Calculated properties

The intrinsic stacking fault (ISF) on (111) in Ag (space group Fm-3m, No. 225) was studied in RPBE on r2SCAN geometries, where its planar fault energy equals 12.7 mJ/m².

The four-layer ABAB-stacked (hexagonal) inclusion on (111) in Rh (space group Fm-3m, No. 225) (for the pair of bounding faces) was studied in PBEsol on r2SCAN geometries (remark: not checked against measurements), where its planar fault energy equals 464 mJ/m².